gas-phase reaction HfCpCl3 + Si(OCH3)(OSiH3)3 → Hf(CH3O)Cl3 + Si(OSiH3)3(cyclo[CHCHCHCHCH]), second reactant: a molecular model of a methoxy group; surface modeled: silica
functional: transition-state theory with Eckart tunneling on PBE0-D3(BJ)//ωB97X-D3(BJ)
remark: not checked against measurements; another of the model's groups binds in the highest saddle, which may lie too low
decadic logarithm of the reaction rate constant in cm³ per molecule per second at 100 °C in the high-pressure limit: -36.0
decadic logarithm of the reaction rate constant in cm³ per molecule per second at 200 °C in the high-pressure limit: -32.2
decadic logarithm of the reaction rate constant in cm³ per molecule per second at 300 °C in the high-pressure limit: -29.7
decadic logarithm of the reaction rate constant in cm³ per molecule per second at 400 °C in the high-pressure limit: -27.9

SF6 on F-functionalized α-cristobalite SiO2(101) (4.9 F per nm²), adsorbed as the whole molecule, 0.61 per square nanometre
functional: ωB97M-V//r²SCAN+rVV10
remark: not checked against measurements
E_slab+ads − E_slab − E_ads,free: -0.26 eV

Ru(0001)-(1×1)-H with H in all fcc hollows, surface Ru atom (bonded to 2 H and 9 Ru, and to C of the adsorbate; 0.1 Å above the adsorbate-free surface's top heavy atom) beside intact adsorbed C2H2, adsorption density 0.99 nm⁻²
functional: PBEsol ΔSCF on r²SCAN+rVV10 geometries
remark: at best metastable, as a reacted form is lower; a bond of the surface opens
Ru 3d5/2 core-level binding energy relative to EF (calibrated against one experimental peak): 279.96 eV
Ru 3d5/2 CLS relative to the substrate component: -0.03 eV

(2×1)-reconstructed diamond(100) surface, each dimer carbon bonded to a single H, etch step (*C)2(*CH)CH + HCl(g) → (*C)2(*CH)CCl + H2(g) (HCl replacing H), cell area 1.01 nm²
functional: transition-state theory on r²SCAN+rVV10
remark: this method missed its lab check on barriers
log10 of the reaction rate per free site in s⁻¹ from the gas phase at 1 Torr and 25 °C: -45.6
log10 of the reaction rate per free site in s⁻¹ from the gas phase at 1 Torr and 250 °C: -24.1
log10 of the reaction rate per free site in s⁻¹ from the gas phase at 1 Torr and 600 °C: -12.4
log₁₀[k(25 °C)/s⁻¹] for reaction from the adsorbed complex: -39.6
log₁₀[k(250 °C)/s⁻¹] for reaction from the adsorbed complex: -17.3